Calculated properties

DFT-r2SCAN predicts that neutral V_{In} (site 4 of 5) in AlAsIn5N5 (P3m1, #156) (36-atom host supercell) (remark: doubtful: a label or description may not fit the structure that was computed) has an average nearest-neighbor outward relaxation at the defect site of 0.001 Å and a largest host-atom relaxation distance of 3.331 Å. DFT-r2SCAN gives neutral v_{Cu} in CuGa2V (P4/mmm, #123) (32-atom host supercell) an average nearest-neighbor outward relaxation at the defect site of -0.022 Å and a largest host-atom relaxation distance of 0.045 Å. DFT-r2SCAN gives neutral V_{N} in N2ScY (R-3m, #166) (28-atom host supercell) an average nearest-neighbor outward relaxation at the defect site of 0.091 Å and a largest host-atom relaxation distance of 0.123 Å. r2SCAN+D3(BJ) predicts that neutral S_{Te} (site 2 of 3) in Ga8SSe4Te3 (Pm, #6) (32-atom host supercell) has an average nearest-neighbor outward relaxation at the defect site of -0.080 Å and a largest host-atom relaxation distance of 0.115 Å. DFT-PBEsol predicts that neutral V_{Os} in Br2Cl4Cs2Os (I4/mmm, #139) (36-atom host supercell) has an average nearest-neighbor outward relaxation at the defect site of 0.696 Å and a largest host-atom relaxation distance of 0.799 Å. DFT-r2SCAN predicts that neutral Ca_{In} in CaIn2Ni2 (I4/mmm, #139) (25-atom host supercell) has an average nearest-neighbor outward relaxation at the defect site of 0.113 Å and a largest host-atom relaxation distance of 0.125 Å. DFT-r2SCAN gives a neutral Zr vacancy in Sr2ZrAlO6 (Fm-3m) (40-atom cell) an average nearest-neighbor outward relaxation at the defect site of 0.066 Å and a largest host-atom relaxation distance of 0.251 Å. DFT-r2SCAN gives neutral Sn_{Cu} (site 1 of 3) in AuCuSn2 (P1, #1) (24-atom host supercell) an average nearest-neighbor outward relaxation at the defect site of 0.174 Å and a largest host-atom relaxation distance of 0.241 Å. DFT-r2SCAN gives neutral V_{Ti} in HfMg2N4Ti (P2/m, #10) (32-atom host supercell) an average nearest-neighbor outward relaxation at the defect site of 0.178 Å and a largest host-atom relaxation distance of 0.184 Å. DFT-r2SCAN gives a neutral Sb-on-Ga antisite in GaBAsSb (Pmm2) (32-atom cell) an average nearest-neighbor outward relaxation at the defect site of 0.242 Å and a largest host-atom relaxation distance of 0.331 Å. DFT-r2SCAN gives neutral In_{Hf} (site 2 of 5) in Hf12In3Mg (P4/mmm, #123) (32-atom host supercell) an average nearest-neighbor outward relaxation at the defect site of -0.009 Å and a largest host-atom relaxation distance of 0.045 Å. DFT-r2SCAN predicts that neutral V_{Ag} in AgPd2W (P4/mmm, #123) (32-atom host supercell) has an average nearest-neighbor outward relaxation at the defect site of -0.034 Å and a largest host-atom relaxation distance of 0.103 Å. DFT-r2SCAN gives neutral V_{Ga} in AlGaN4Zn3 (Cc, #9) (36-atom host supercell) an average nearest-neighbor outward relaxation at the defect site of 0.289 Å and a largest host-atom relaxation distance of 0.483 Å. DFT-r2SCAN predicts that neutral V_{Cu} in Ca3CuPt3 (Cmcm, #63) (42-atom host supercell) has an average nearest-neighbor outward relaxation at the defect site of 0.019 Å and a largest host-atom relaxation distance of 0.042 Å. DFT-r2SCAN predicts that neutral Zr_{Hf} (site 2 of 2) in Hf4N6TiZr (P3, #143) (36-atom host supercell) has an average nearest-neighbor outward relaxation at the defect site of 0.019 Å and a largest host-atom relaxation distance of 0.020 Å. DFT-r2SCAN gives neutral V_{Sn} in Ge11Sn (R3, #146) (48-atom host supercell) an average nearest-neighbor outward relaxation at the defect site of -0.408 Å and a largest host-atom relaxation distance of 0.437 Å. DFT-r2SCAN gives neutral V_{In} (next to 3 P and 1 Sb) in Al3In3P4Sb2 (P1, #1) (48-atom host supercell) an average nearest-neighbor outward relaxation at the defect site of -0.654 Å and a largest host-atom relaxation distance of 2.412 Å. DFT-r2SCAN gives neutral V_{Ba} in Ba2Sr7 (P-3m1, #164) (36-atom host supercell) an average nearest-neighbor outward relaxation at the defect site of -0.205 Å and a largest host-atom relaxation distance of 0.243 Å. DFT-r2SCAN gives neutral V_{Mg} (site 1 of 3) in Cd2Mg3O7Zn2 (Cm, #8) (42-atom host supercell) an average nearest-neighbor outward relaxation at the defect site of 0.284 Å and a largest host-atom relaxation distance of 0.346 Å. DFT-r2SCAN predicts that a neutral Ti-on-Sc antisite (site 3 of 3) in Sc5Ti3N8 (R-3m) (32-atom cell) has an average nearest-neighbor outward relaxation at the defect site of -0.051 Å and a largest host-atom relaxation distance of 0.052 Å. DFT-r2SCAN gives neutral V_{Hf} (14-fold site) in CuHf4Zn3 (P4/mmm, #123) (32-atom host supercell) an average nearest-neighbor outward relaxation at the defect site of -0.133 Å and a largest host-atom relaxation distance of 0.259 Å. DFT-r2SCAN predicts that a neutral Y vacancy in BaYCu2Ge2 (P-3m1) (24-atom cell) has an average nearest-neighbor outward relaxation at the defect site of -0.134 Å and a largest host-atom relaxation distance of 0.171 Å. DFT-PBEsol gives neutral V_{Cl} in americium oxychloride (P4/nmm, #129) (24-atom host supercell) an average nearest-neighbor outward relaxation at the defect site of -0.063 Å and a largest host-atom relaxation distance of 0.221 Å. DFT-r2SCAN predicts that a neutral Cu vacancy in Ag3Cu (P4/mmm) (32-atom cell) has an average nearest-neighbor outward relaxation at the defect site of -0.033 Å and a largest host-atom relaxation distance of 0.060 Å.